At the r2SCAN+U level, RbCuO2 (Cmcm) shows a density of 3.87 g/cm³ and an energy above competing phases of -32 meV/atom.
According to r2SCAN+rVV10, SnCaTeSe (No. 129) has a density of 5.18 g/cm³ and a cohesive energy of 3.95 eV/atom.
At the r2SCAN level, ordered Cs$_2$Hg$_{1.5}$Zn$_{1.5}$SiSe$_6$ (No. 15) shows a density of 5.23 g/cm³, an energy above competing phases of 21 meV/atom and a cohesive energy of 2.86 eV/atom.
At the PBEsol level, Sc2AsTe (P63/mmc) shows a density of 5.52 g/cm³, an energy above competing phases of -31 meV/atom and a states at Fermi level of 0.53 per eV per atom.